{"compound": "TS1 structure for attack of H3PO4 on Si(OH)F2-OSiH3 (a molecular model of SiO2) leading to Si–O cleavage in water", "system": "4 further explicit waters, etchant at 1 mol/L, associative path; at this point: Si-O forms", "method": "B3LYP-D4/C-PCM", "length of the Si–O bond to the leaving group [Å]": 1.606, "imag. freq. (abs. value) [1/cm]": 142, "d(Si–O) of the forming bond [Å]": 2.277, "angle between the forming bond and the leaving-group bond [°]": 84}
{"compound": "the first transition state in the aqueous cleavage of the Si-O bond of Si(OH)F2-OH by HF2⁻ with NH4⁺", "system": "3 further explicit waters, etchant at 1 mol/L, its parts already together, associative path; at this point: Si-F forms and H transfer", "method": "B3LYP-D4/C-PCM", "length of the Si–O bond to the leaving group [Å]": 1.620, "imag. freq. (abs. value) [1/cm]": 153, "d(Si–F) of the forming bond [Å]": 2.253, "angle between the forming bond and the leaving-group bond [°]": 85}
{"compound": "second transition state in the aqueous cleavage of the Si-O bond of Si(OSiH3)2(CH3)-OSiH3 (a cluster model of a low-k organosilicate) by water (helped by F⁻)", "system": "3 further explicit waters, etchant at 1 mol/L, associative path; at this point: 2 H transfers", "method": "B3LYP-D4/C-PCM", "length of the Si–O bond to the leaving group [Å]": 1.820, "imag. freq. (abs. value) [1/cm]": 421}
{"compound": "gas-phase protolysis SiH(CH3)3 + CH3C(O)OH → Si(CH3)3(OC(CH3)(O)) + H2", "method": "ωB97X-D3(BJ)", "length of the new silicon–oxygen bond in the first reaction product [Å]": 1.71, "MBO(Si–O) for the new bond in the first product": 1.00, "Hirshfeld charge of Si in the first product [e]": 0.45, "interatomic distance for the second product's new H-H bond [Å]": 0.76, "Mayer bond order between the two newly bonded H atoms of the second product": 1.00}
{"compound": "the first intermediate in the aqueous cleavage of the Si-O bond of Si(OH)3-OAs(OH)2 (a cluster model of arsenic-doped oxide) by H2F3⁻", "system": "3 further explicit waters, etchant at 1 mol/L, associative path; at this point: adduct", "method": "B3LYP-D4/C-PCM", "length of the Si–O bond to the leaving group [Å]": 1.719, "new Si–F bond length [Å]": 1.753, "angle between the newly bound group and the leaving group at the reaction center [°]": 176}
{"compound": "TS1 structure for attack of H3PO4 on Si(OH)3-OSi(OH)3 (a molecular model of SiO2) leading to Si–O cleavage in water", "system": "1 further explicit water, etchant at 1 mol/L, associative path; at this point: Si-O forms and H transfer", "method": "B3LYP-D4/C-PCM", "length of the Si–O bond to the leaving group [Å]": 1.633, "imag. freq. (abs. value) [1/cm]": 150, "d(Si–O) of the forming bond [Å]": 2.207, "angle between the forming bond and the leaving-group bond [°]": 88}
{"compound": "first transition state in the aqueous cleavage of the Si-O bond of SiH(CH3)2-OSiH3 (a cluster model of a silylated oxide or low-k film) by water (helped by H3PO4)", "system": "3 further explicit waters, etchant at 1 mol/L, associative path; at this point: Si-O forms and 2 H transfers", "method": "B3LYP-D4/C-PCM", "length of the Si–O bond to the leaving group [Å]": 1.861, "imag. freq. (abs. value) [1/cm]": 444, "d(Si–O) of the forming bond [Å]": 2.183, "angle between the forming bond and the leaving-group bond [°]": 168}
{"compound": "second transition state (TS2) in the mechanism by which H3PO4 cleaves the Si–O bond of Si(OSiH3)(OH)2-OSiH3 (a cluster representing SiO2) in water", "system": "1 further explicit water, etchant at 1 mol/L, associative path; at this point: H transfer", "method": "B3LYP-D4/C-PCM", "length of the Si–O bond to the leaving group [Å]": 1.846, "imag. freq. (abs. value) [1/cm]": 403}
{"compound": "first intermediate in the aqueous cleavage of the Si-O bond of Si(OH)2F-OH by HF with H3PO4", "system": "3 further explicit waters, etchant at 1 mol/L, its parts already together, associative path; at this point: adduct", "method": "B3LYP-D4/C-PCM", "length of the Si–O bond to the leaving group [Å]": 1.688}
{"compound": "the intermediate in the aqueous cleavage of the Si-O bond of Si(OSiH3)2(OH)-OH (a cluster model of SiO2) by acid hydrolysis with H3O⁺", "system": "3 further explicit waters, etchant at 1 mol/L, associative path; at this point: adduct", "method": "B3LYP-D4/C-PCM", "length of the Si–O bond to the leaving group [Å]": 1.948}
{"compound": "the second transition state in the aqueous cleavage of the Si-O bond of Si(OSiH3)(OH)2-OSiH3 (a cluster model of SiO2) by OH⁻", "system": "4 further explicit waters, etchant at 1 mol/L, associative path; at this point: Si-O breaks", "method": "B3LYP-D4/C-PCM", "length of the Si–O bond to the leaving group [Å]": 2.275, "imag. freq. (abs. value) [1/cm]": 171}
{"compound": "the first transition state in the aqueous cleavage of the Si-O bond of Si(OH)3-OPO(OH)2 (a cluster model of phosphosilicate glass) by HO2⁻ (keeping its O-O bond)", "system": "3 further explicit waters, etchant at 1 mol/L, associative path; at this point: Si-O forms and 2 H transfers", "method": "B3LYP-D4/C-PCM", "length of the Si–O bond to the leaving group [Å]": 1.687, "imag. freq. (abs. value) [1/cm]": 211, "d(Si–O) of the forming bond [Å]": 1.913, "angle between the forming bond and the leaving-group bond [°]": 91}
{"compound": "second transition state in the aqueous cleavage of the Si-O bond of Si(OH)3-OC2H5 (a cluster model of deposited SiO2) by water (helped by H3PO4)", "system": "3 further explicit waters, etchant at 1 mol/L, associative path; at this point: H transfer", "method": "B3LYP-D4/C-PCM", "length of the Si–O bond to the leaving group [Å]": 1.927, "imag. freq. (abs. value) [1/cm]": 470}
{"compound": "aqueous-phase Si(GeH3)3-OH", "system": "starting species, no attack yet on the dash-marked bond", "method": "B3LYP-D4/C-PCM", "length of the Si–O bond to the leaving group [Å]": 1.680}
{"compound": "second transition state in the aqueous cleavage of the Si-O bond of Si(OH)3-OAs(OH)2 (a cluster model of arsenic-doped oxide) by HF2⁻ with NH4⁺", "system": "3 further explicit waters, etchant at 1 mol/L, its parts already together, associative path; at this point: H transfer", "method": "B3LYP-D4/C-PCM", "length of the Si–O bond to the leaving group [Å]": 1.789, "imag. freq. (abs. value) [1/cm]": 644}
{"compound": "second intermediate in the aqueous cleavage of the Si-O bond of SiF3-OAl(OH)3⁻ (a cluster model of a silicate of Al) by F⁻", "system": "3 further explicit waters, etchant at 1 mol/L, associative path; at this point: adduct", "method": "B3LYP-D4/C-PCM", "remark": "continuum solvation is poor at so high a charge", "length of the Si–O bond to the leaving group [Å]": 1.686}